{"compound": "reaction NH3* + Br* → NH2* + HBr* on the Mo(321) surface", "method": "optB88-vdW//rev-vdW-DF2", "remark": "the same calculation in rev-vdW-DF2 missed its lab check; only an estimate, as no saddle converged", "ETS − EIS, with the reactants adsorbed separately as the initial state [eV]": 1.60}
{"compound": "reaction Ru(dmpd)2* + H* → Ru(dmpd)* + Hdmpd* on Ru(10-11)", "system": "Hdmpd: 2,4-dimethyl-1,3-pentadiene, dmpd: 2,4-dimethylpentadienyl", "method": "RPBE//rev-vdW-DF2", "remark": "the path may rise further; only an estimate, as no saddle converged", "ETS − EIS, with the reactants adsorbed separately as the initial state [eV]": 1.17}
{"compound": "reaction (MeCp)* + O* → cyclo[C(CH2)CHCHCHCH]* + OH* on Rh(211)", "method": "rev-vdW-DF2", "remark": "this method missed its lab check", "ETS − EIS, with the reactants adsorbed separately as the initial state [eV]": 1.03}